Calculated properties

PBE0-D3(BJ) gives the gas-phase reaction Si(NH2)(NMe2)3 → Si(NMe2)3 + NH2 (remark: not checked against measurements) a bond-breaking enthalpy at 298 K of 444.7 kJ/mol and a ΔrS(298 K, 1 bar) of 178 J/(mol K).
r2SCAN-D4//PBE0-D3(BJ) gives the gas-phase reaction BF3(PH3) → BF3 + PH3 (remark: this method missed its lab check; a ligand is only loosely held) a bond-breaking enthalpy at 298 K of 11.4 kJ/mol.
ωB97M-V//PBE0-D3(BJ) predicts that the gas-phase reaction Ru(PhEt)(chd) → Ru(PhEt) + chd (PhEt: ethylbenzene, chd: 1,3-cyclohexadiene) (remark: not checked against measurements; unsure, as CCSD(T) disagrees) has a bond-breaking enthalpy at 298 K of 337.2 kJ/mol, a free energy change ΔG for the reaction at 298 K, 1 bar of 274 kJ/mol, a free energy change ΔG for the reaction at 500 K, 1 bar of 230 kJ/mol and a free energy change ΔG for the reaction at 700 K, 1 bar of 186 kJ/mol.
PBE0-D3(BJ) predicts that the gas-phase reaction Al(dmap)3 → Al(dmap)2 + dmap (dmap: 1-dimethylamino-2-propoxo) (remark: not checked against measurements) has a bond-breaking enthalpy at 298 K of 473.2 kJ/mol and a ΔrS(298 K, 1 bar) of 221 J/(mol K).
ωB97M-V//PBE0-D3(BJ) gives the gas-phase reaction NiI2 → NiI + I (remark: spin-orbit coupling is treated only roughly) a bond-breaking enthalpy at 298 K of 210.0 kJ/mol, a free energy change ΔG for the reaction at 298 K, 1 bar of 173 kJ/mol, a free energy change ΔG for the reaction at 500 K, 1 bar of 147 kJ/mol and a free energy change ΔG for the reaction at 700 K, 1 bar of 120 kJ/mol.
PBE0-D3(BJ) gives the gas-phase reaction Mg(iPrCp)2 → Mg(iPrCp) + iPrCp (remark: not checked against measurements) a bond-breaking enthalpy at 298 K of 323.3 kJ/mol and a ΔrS(298 K, 1 bar) of 219 J/(mol K).
PBE0-D3(BJ) predicts that the gas-phase reaction ZrH(NMe2)3 → Zr(NMe2)3 + H (remark: not checked against measurements) has a bond-breaking enthalpy at 298 K of 308.4 kJ/mol and a ΔrS(298 K, 1 bar) of 115 J/(mol K).
ωB97M(2)//PBE0-D3(BJ) gives the gas-phase reaction TaMeF4 → TaF4 + Me a bond-breaking enthalpy at 298 K of 295.2 kJ/mol.
CCSD(T)//PBE0-D3(BJ) predicts that the gas-phase reaction AlMe2(NHEt) → AlMe2 + NHEt (remark: not checked against measurements) has a bond-breaking enthalpy at 298 K of 429.7 kJ/mol.
ωB97M(2)//PBE0-D3(BJ) predicts that the gas-phase reaction TaH2 → TaH + H (remark: not checked against measurements; spin-orbit coupling is treated only roughly; a ground state's spin is unsure) has a bond-breaking enthalpy at 298 K of 302.3 kJ/mol.
ωB97M-V//PBE0-D3(BJ) predicts that the gas-phase reaction SbCl2(OEt) → SbCl2 + OEt (remark: not checked against measurements) has a bond-breaking enthalpy at 298 K of 298.9 kJ/mol, a free energy change ΔG for the reaction at 298 K, 1 bar of 243 kJ/mol, a free energy change ΔG for the reaction at 500 K, 1 bar of 204 kJ/mol and a free energy change ΔG for the reaction at 700 K, 1 bar of 165 kJ/mol.
r2SCAN-D4//PBE0-D3(BJ) predicts that the gas-phase reaction ZrEt(OMe)3 → Zr(OMe)3 + Et (remark: not checked against measurements) has a bond-breaking enthalpy at 298 K of 250.1 kJ/mol.
r2SCAN-D4//PBE0-D3(BJ) gives the gas-phase reaction InF3(NCMe) → InF3 + MeCN (NCMe: acetonitrile) (remark: this method missed its lab check) a bond-breaking enthalpy at 298 K of 106.6 kJ/mol.
PBE0-D3(BJ) gives the gas-phase reaction PtI4 → PtI3 + I (remark: not checked against measurements; a species has a lower, rearranged form) a bond-breaking enthalpy at 298 K of 144.3 kJ/mol and a ΔrS(298 K, 1 bar) of 136 J/(mol K).
r2SCAN-D4//PBE0-D3(BJ) predicts that the gas-phase reaction Os(CO)5 → Os(CO)4 + CO (remark: this method missed its lab check) has a bond-breaking enthalpy at 298 K of 195.9 kJ/mol.
PBE0-D3(BJ) gives the gas-phase reaction Hf(NMe2)3(dmae) → Hf(NMe2)3 + dmae (dmae: 2-dimethylaminoethoxo) (remark: not checked against measurements) a bond-breaking enthalpy at 298 K of 502.9 kJ/mol and a ΔrS(298 K, 1 bar) of 224 J/(mol K).
ωB97M(2)//PBE0-D3(BJ) predicts that the gas-phase reaction IrCp(C4H6) → Ir(C4H6) + Cp (C4H6: butadiene) (remark: not checked against measurements) has a bond-breaking enthalpy at 298 K of 564.5 kJ/mol.
ωB97M(2)//PBE0-D3(BJ) predicts that the gas-phase reaction RhCp(cod) → Rh(cod) + Cp (cod: 1,5-cyclooctadiene) (remark: not checked against measurements; far from the other functionals) has a bond-breaking enthalpy at 298 K of 436.0 kJ/mol.
CCSD(T)//PBE0-D3(BJ) gives the gas-phase reaction BiMe2(SiH3) → BiMe2 + SiH3 (remark: not checked against measurements) a bond-breaking enthalpy at 298 K of 218.1 kJ/mol.
ωB97M(2)//PBE0-D3(BJ) gives the gas-phase reaction InCl2(OCH2CF3) → InCl2 + OCH2CF3 (remark: not checked against measurements) a bond-breaking enthalpy at 298 K of 312.6 kJ/mol.
r2SCAN-D4//PBE0-D3(BJ) gives the gas-phase reaction AuMe(NH3) → AuMe + NH3 (remark: this method missed its lab check) a bond-breaking enthalpy at 298 K of 122.5 kJ/mol.
r2SCAN-D4//PBE0-D3(BJ) predicts that the gas-phase reaction GaCl3(NH3) → GaCl3 + NH3 (remark: this method missed its lab check) has a bond-breaking enthalpy at 298 K of 129.2 kJ/mol.
ωB97M(2)//PBE0-D3(BJ) gives the gas-phase reaction W(OiPr)6 → W(OiPr)5 + OiPr (remark: not checked against measurements) a bond-breaking enthalpy at 298 K of 335.9 kJ/mol.
r2SCAN-D4//PBE0-D3(BJ) predicts that the gas-phase reaction GeH3(OMe) → GeH3 + OMe (remark: not checked against measurements) has a bond-breaking enthalpy at 298 K of 334.5 kJ/mol.
PBE0-D3(BJ) predicts that the gas-phase reaction Hf(NMe2)(OMe)3 → Hf(OMe)3 + NMe2 (remark: not checked against measurements) has a bond-breaking enthalpy at 298 K of 356.1 kJ/mol and a ΔrS(298 K, 1 bar) of 200 J/(mol K).
PBE0-D3(BJ) predicts that the gas-phase reaction Pd(CO)3 → Pd(CO)2 + CO (remark: not checked against measurements) has a bond-breaking enthalpy at 298 K of 77.6 kJ/mol and a ΔrS(298 K, 1 bar) of 142 J/(mol K).
ωB97M-V//PBE0-D3(BJ) gives the gas-phase reaction Ru(acac)2(CO)2 → Ru(acac)2(CO) + CO (acac: acetylacetonato) (remark: this method missed its lab check) a bond-breaking enthalpy at 298 K of 156.5 kJ/mol, a free energy change ΔG for the reaction at 298 K, 1 bar of 110 kJ/mol, a free energy change ΔG for the reaction at 500 K, 1 bar of 78 kJ/mol and a free energy change ΔG for the reaction at 700 K, 1 bar of 46 kJ/mol.
PBE0-D3(BJ) gives the gas-phase reaction Ta(SiH3)F4 → TaF4 + SiH3 (remark: not checked against measurements) a bond-breaking enthalpy at 298 K of 219.4 kJ/mol and a ΔrS(298 K, 1 bar) of 161 J/(mol K).
ωB97M(2)//PBE0-D3(BJ) gives the gas-phase reaction InBr3(thf) → InBr3 + THF (thf: tetrahydrofuran) (remark: this method missed its lab check) a bond-breaking enthalpy at 298 K of 107.5 kJ/mol.
r2SCAN-D4//PBE0-D3(BJ) gives the gas-phase reaction AlBr3(NH3) → AlBr3 + NH3 (remark: this method missed its lab check) a bond-breaking enthalpy at 298 K of 151.4 kJ/mol.
ωB97M(2)//PBE0-D3(BJ) predicts that the gas-phase reaction LaI2 → LaI + I (remark: not checked against measurements; a ground state's spin is unsure) has a bond-breaking enthalpy at 298 K of 367.9 kJ/mol.
CCSD(T)//PBE0-D3(BJ) gives the gas-phase reaction MnI(CO)5 → Mn(CO)5 + I (remark: a large T1 diagnostic) a bond-breaking enthalpy at 298 K of 233.0 kJ/mol.